We ran r²SCAN on r²SCAN+rVV10 geometries on a slab model of the orthorhombic Pca21 ZrO$_{2}$ (111) surface (free-standing, 5 cation layers) (polar axis: c, adsorbed NH$_{3}$: 3 per face, cell area: 46 Å²) (remark: not checked against measurements; sensitive to the arrangement of H) and found that its vacuum level at the polarization's positive face minus that at its negative face is -1.32 eV. When a slab model of the orthorhombic Pca21 Hf$_{0.5}$Zr$_{0.5}$O$_{2}$ (101) surface (free-standing, 8 cation layers) (P ∥ c, alt. Hf/Zr planes, O swapped for 2 F on both sides, 2× per side per 37 Å²) is calculated with r²SCAN+rVV10 (remark: not checked against measurements; it may have no barrier to the lower form; only metastable), the vacuum level at the polarization's positive face minus that at its negative face is -1.82 eV and the change in ionisation energy from the bare film (from the bulk band edge, mean of both faces) is 2.19 eV. We ran LDA on r²SCAN+rVV10 geometries on a slab model of the orthorhombic Pca21 HfO$_{2}$ (111) surface (free-standing, 5 cation layers) (polar axis along c, 3 H$_{2}$O adsorbed on each surface and 1 H⁺ transferred from the positive to the negative surface per 45 Å² cell) (remark: not checked against measurements; sensitive to the arrangement of H) and found that its vacuum level at the polarization's positive face minus that at its negative face is 0.84 eV.